Calculated properties

## O-deficient site (V_O) with 2 H added, close to the a-HfO2/a-SiO2 interface, 1.5 Å into the amorphous SiO2 from interface 1
HSE06 results
remark: one site in one model; shallow levels aren't counted; the passivant doesn't stay bonded at the defect; includes a wider rearrangement of the stack; its depth differs with its charge
stable charge state at the VBM of amorphous HfO2: 4 e
thermodynamically stable charge state for E_F at the a-HfO2 CBM: 0.00 e